r2SCAN+rVV10 with HSE06 band edges gives P-3m1 MgCl2(0001) on R-3m RbLaO2(0001) a ΔEv (MgCl₂ relative to RbLaO₂) of -6.14 eV and a ΔEc (MgCl₂ relative to RbLaO₂) of -3.89 eV.

r2SCAN+rVV10 with HSE06 band edges gives the FeAs₂(010)/In₂Si₂O₇(110) interface a ΔEv (FeAs₂ relative to In₂Si₂O₇) of 2.70 eV and a ΔEc (FeAs₂ relative to In₂Si₂O₇) of -0.757 eV.

r2SCAN+rVV10 with HSE06 band edges gives R-3m TlBiS2(0001) on R-3m GeSb2Te4(0001) a ΔEv (TlBiS₂ relative to GeSb₂Te₄) of 0.175 eV and a ΔEc (TlBiS₂ relative to GeSb₂Te₄) of 0.344 eV.

r2SCAN+rVV10 with HSE06 band edges predicts that the CoF₂(100)/PbI₂(0001) [4H polytype] interface has a ΔEv (CoF₂ relative to PbI₂) of -1.28 eV and a ΔEc (CoF₂ relative to PbI₂) of 1.49 eV.

r2SCAN+rVV10 with HSE06 band edges gives the Cu₂CdGeSe₄(001)/MoSe₂(0001) interface a ΔEv (Cu₂CdGeSe₄ relative to MoSe₂) of 0.423 eV and a ΔEc (Cu₂CdGeSe₄ relative to MoSe₂) of -0.151 eV.

r2SCAN+rVV10 with HSE06 band edges gives the Zn₂PN₃(100)/Mg₂PN₃(100) interface a ΔEv (Zn₂PN₃ relative to Mg₂PN₃) of 0.365 eV and a ΔEc (Zn₂PN₃ relative to Mg₂PN₃) of -0.572 eV.

r2SCAN+rVV10 with HSE06 band edges predicts that the ZnSe(110)/Si(100) interface, fit 2 has a ΔEv (ZnSe relative to Si) of -0.942 eV and a ΔEc (ZnSe relative to Si) of 0.284 eV. Measurements on the interface of Si with ZnSe find a valence band offset of 1.25 eV (in size) and a conduction band offset of 0.22 eV (in size, amorphous Si on cleaved ZnSe, photoemission).

r2SCAN+rVV10 with HSE06 band edges predicts that the NaTmS₂(101̄4)/InP(110) interface (remark: 4f levels left out) has a ΔEv (NaTmS₂ relative to InP) of -1.24 eV and a ΔEc (NaTmS₂ relative to InP) of 0.546 eV.

r2SCAN+rVV10 with HSE06 band edges predicts that the RbBr(110)/ScAlN₂(110) [wurtzite (10-10)] interface, fit 2 has a ΔEv (RbBr relative to ScAlN₂) of -1.77 eV and a ΔEc (RbBr relative to ScAlN₂) of -0.623 eV.

r2SCAN+rVV10 with HSE06 band edges predicts that the InGaP₂(112) [zincblende (110)]/CsCl(110) interface, fit 2 has a ΔEv (InGaP₂ relative to CsCl) of 3.07 eV and a ΔEc (InGaP₂ relative to CsCl) of -1.74 eV.

r2SCAN+rVV10 with HSE06 band edges predicts that F-43m AlSb(111)B on P63/mmc WSe2(0001) has a ΔEv (AlSb relative to WSe₂) of 0.813 eV and a ΔEc (AlSb relative to WSe₂) of 0.952 eV.

r2SCAN+rVV10 with HSE06 band edges gives the Cu₃PSe₄(110)/hexagonal GaN(101̄0) interface a ΔEv (Cu₃PSe₄ relative to GaN) of 1.56 eV and a ΔEc (Cu₃PSe₄ relative to GaN) of -0.569 eV.

r2SCAN+rVV10 with HSE06 band edges gives the RbLuSe₂(101̄1)/CuGaSe₂(110) interface, fit 2 a ΔEv (RbLuSe₂ relative to CuGaSe₂) of -0.212 eV and a ΔEc (RbLuSe₂ relative to CuGaSe₂) of 1.08 eV.

r2SCAN+rVV10 with HSE06 band edges gives the BaTiF₆(112̄0)/hexagonal MoTe₂(0001) interface a ΔEv (BaTiF₆ relative to MoTe₂) of -5.49 eV and a ΔEc (BaTiF₆ relative to MoTe₂) of -0.0601 eV.

r2SCAN+rVV10 with HSE06 band edges predicts that the PdSe₂(001)/PbS(100) interface has a ΔEv (PdSe₂ relative to PbS) of -0.511 eV.

r2SCAN+rVV10 with HSE06 band edges predicts that the cubic ZnS(110)/Mg₃Nb₆O₁₁(112̄0) interface has a ΔEv (ZnS relative to Mg₃Nb₆O₁₁) of -1.10 eV and a ΔEc (ZnS relative to Mg₃Nb₆O₁₁) of 1.12 eV.

r2SCAN+rVV10 with HSE06 band edges predicts that the Ca₃V₂O₈(100)/AlNbO₄(201̄) interface has a ΔEv (Ca₃V₂O₈ relative to AlNbO₄) of 0.116 eV and a ΔEc (Ca₃V₂O₈ relative to AlNbO₄) of 0.00254 eV.

r2SCAN+rVV10 with HSE06 band edges predicts that the MgWO₄(010)/Ba₂ZnAs₂(010) interface, fit 2 has a ΔEv (MgWO₄ relative to Ba₂ZnAs₂) of -4.19 eV and a ΔEc (MgWO₄ relative to Ba₂ZnAs₂) of -0.494 eV.

r2SCAN+rVV10 with HSE06 band edges gives the BaCO₃(100)/TiO₂(101) [P4₂/mnm] interface a ΔEv (BaCO₃ relative to TiO₂) of -0.980 eV and a ΔEc (BaCO₃ relative to TiO₂) of 1.91 eV.

r2SCAN+rVV10 with HSE06 band edges gives P2/c InTaO4(110) on F-43m InP(110) a ΔEv (InTaO₄ relative to InP) of -2.58 eV and a ΔEc (InTaO₄ relative to InP) of 1.40 eV.

r2SCAN+rVV10 with HSE06 band edges gives I-42d ZnGeAs2(110) on I-42d CuGaSe2(110) a ΔEv (ZnGeAs₂ relative to CuGaSe₂) of 0.462 eV and a ΔEc (ZnGeAs₂ relative to CuGaSe₂) of 0.119 eV.

r2SCAN+rVV10 with HSE06 band edges predicts that the rhombohedral Ga₂O₃(011̄2)/Si(110) interface, fit 2 has a ΔEv (Ga₂O₃ relative to Si) of -3.75 eV and a ΔEc (Ga₂O₃ relative to Si) of -0.228 eV. Measurements on the interface of Si with Ga2O3 (amorphous) find a valence band offset of 3.5 eV (Si's edge is the higher, amorphous Ga2O3, by PLD, XPS Kraut method) and a conduction band offset of 0.2 eV (Ga2O3's edge is the higher, amorphous Ga2O3, by PLD, XPS Kraut method).

r2SCAN+rVV10 with HSE06 band edges gives the CaTe(100)/KAs(001) interface a ΔEv (CaTe relative to KAs) of -1.06 eV and a ΔEc (CaTe relative to KAs) of -0.380 eV.

r2SCAN+rVV10 with HSE06 band edges predicts that the cubic CdS(110)/t-HfO₂(100) interface has a ΔEv (CdS relative to HfO₂) of 1.63 eV and a ΔEc (CdS relative to HfO₂) of -2.56 eV.